Computed values

Ga4Al4P7As (P3m1), -0.5% uniaxial strain along [0001] by GLLB-SC => calculated Eg (direct) 2.118 eV
Fe2CoPtNi8 (Amm2), -3.6% uniaxial strain along [001] by EAM (force field) => elastic strain energy 10.86 meV per atom, uniaxial stress σ (positive in tension) -9.252 GPa
2H-SnS2, -0.8% biaxial strain parallel to (0001) by BLYP+D3(BJ) (remark: doubtful: it relaxed to a cell whose proportions differ from the given one's by over 8%) => elastic strain energy 1.144 meV per atom, mean in-plane stress (negative in compression) -1.026 GPa
HfSnO4 (P-4m2, #115) by DFT (PBE) => calculated Eg (direct) 1.887 eV